Simulation summary

We ran r2SCAN meta-GGA on a Pt–H defect pair (Pt_{Si}–H_{i}) in Si (in the q = -1 charge state) (remark: such values missed their lab check; the ground state's spin is unsure; one k-point can split like atoms by about 0.3 eV; the frozen core may make Si's shifts 10 to 20% too large) and found that its initial-state Si 2p binding-energy shift from the perfect crystal (one atom 3.8 Å from the defect's centre, the lower in value of 2 sorts there) is -0.27 eV, its initial-state Si 2p binding-energy shift from the perfect crystal (one atom 3.8 Å from the defect's centre, the higher in value of 2 sorts there) is -0.15 eV, its initial-state Si 2p binding-energy shift from the perfect crystal (mean over 2 atoms 3.9 Å from the defect's centre, the lower in value of 2 sorts there) is -0.39 eV, its initial-state Si 2p binding-energy shift from the perfect crystal (one atom 3.9 Å from the defect's centre, the higher in value of 2 sorts there) is -0.16 eV, its initial-state Si 2p binding-energy shift from the perfect crystal (mean over 2 atoms 4.2 Å from the defect's centre) is -0.41 eV and its initial-state Si 2p binding-energy shift from the perfect crystal (one atom 4.7 Å from the defect's centre) is -0.43 eV.

We ran r2SCAN meta-GGA on N at the C position in 4H-SiC (4H, q = +1, C site (4 × Si at 1.88–1.90 Å)) (remark: such values missed their lab check; the frozen core may make Si's shifts 10 to 20% too large) and found that its initial-state Si 2p binding-energy shift from the perfect crystal (mean over 4 atoms 1.9 Å from the defect's centre) is 1.04 eV.

We ran r2SCAN meta-GGA on a P–H defect pair (P_{Si}–H_{i}) in β-Si3N4 (in the q = -2 charge state) (remark: such values missed their lab check; the frozen core may make Si's shifts 10 to 20% too large) and found that its initial-state Si 2p binding-energy shift from the perfect crystal (one atom 2.8 Å from the defect's centre, the lower in value of 2 sorts there) is -1.47 eV, its initial-state Si 2p binding-energy shift from the perfect crystal (one atom 2.8 Å from the defect's centre, the higher in value of 2 sorts there) is -1.02 eV, its initial-state Si 2p binding-energy shift from the perfect crystal (one atom 2.9 Å from the defect's centre) is -1.21 eV, its initial-state Si 2p binding-energy shift from the perfect crystal (one atom 3.0 Å from the defect's centre, the lower in value of 2 sorts there) is -1.76 eV, its initial-state Si 2p binding-energy shift from the perfect crystal (one atom 3.0 Å from the defect's centre, the higher in value of 2 sorts there) is -0.97 eV and its initial-state Si 2p binding-energy shift from the perfect crystal (one atom 3.1 Å from the defect's centre) is -1.71 eV.

We ran r2SCAN meta-GGA on a P–vacancy defect pair (P_{Si}–V_{O}) in alpha-quartz SiO2 (in the q = -1 charge state) (remark: such values missed their lab check; the frozen core may make Si's shifts 10 to 20% too large) and found that its initial-state Si 2p binding-energy shift from the perfect crystal (one atom 1.8 Å from the defect's centre) is -1.06 eV, its initial-state Si 2p binding-energy shift from the perfect crystal (one atom 3.1 Å from the defect's centre) is -0.63 eV, its initial-state Si 2p binding-energy shift from the perfect crystal (one atom 3.2 Å from the defect's centre) is -0.51 eV, its initial-state Si 2p binding-energy shift from the perfect crystal (one atom 3.5 Å from the defect's centre) is -1.18 eV and its initial-state Si 2p binding-energy shift from the perfect crystal (one atom 4.4 Å from the defect's centre) is -1.01 eV.

When a vacancy of N in Si2N2O (space group Cmc21) (charge +1) is calculated with r2SCAN meta-GGA (remark: such values missed their lab check; the frozen core may make Si's shifts 10 to 20% too large), the initial-state Si 2p binding-energy shift from the perfect crystal (one atom 1.7 Å from the defect's centre, the lower in value of 2 sorts there) is 1.33 eV, the initial-state Si 2p binding-energy shift from the perfect crystal (mean over 2 atoms 1.7 Å from the defect's centre, the higher in value of 2 sorts there) is 1.42 eV, the initial-state Si 2p binding-energy shift from the perfect crystal (one atom 3.2 Å from the defect's centre) is 0.68 eV, the initial-state Si 2p binding-energy shift from the perfect crystal (one atom 3.3 Å from the defect's centre) is 0.65 eV and the initial-state Si 2p binding-energy shift from the perfect crystal (one atom 3.5 Å from the defect's centre) is 0.63 eV.

We ran r2SCAN meta-GGA on a F–H defect pair (F_{O}–H_{i}) in HfSiO4 (space group I41/amd) (in the q = 0 charge state) (remark: such values missed their lab check; the frozen core may make Si's shifts 10 to 20% too large) and found that its initial-state Si 2p binding-energy shift from the perfect crystal (one atom 1.5 Å from the defect's centre) is -0.34 eV and its initial-state Si 2p binding-energy shift from the perfect crystal (one atom 3.4 Å from the defect's centre) is 0.03 eV.